strontium orthostannate (Sr₂SnO₄) [P4₂/ncm] by HSE → formation enthalpy -2.48 eV per atom
MnNi₃ [P6₃/mmc], point defect Cd_{Mn}, 1-in-6 replacement by OFR2 → density of states N(E) averaged over approximately EF ± 0.4 eV 0.967 states/eV per atom, electron spin polarization in an energy window around EF -26.49 %, total magnetization of the cell 27.96 μB, maximum local spin moment 3.494 μB
MgIr₈, (110) film, approximately 12 Å thick, {100} in cubic notation, with ruthenium replacing the outermost iridium by GGA-PBEsol → mean nearest-neighbor separation 2.622 angstrom, thickness t measured between outermost atomic centres 9.418 angstrom, distance from a substituted site to the nearest host atom in the film 2.581 angstrom
(100)-oriented CaCuPtGe₂ surface [I4̄m2], 8.4 Å thick layer by OFR2 → density of states N(E) averaged over approximately EF ± 0.2 eV 0.474 states/eV per atom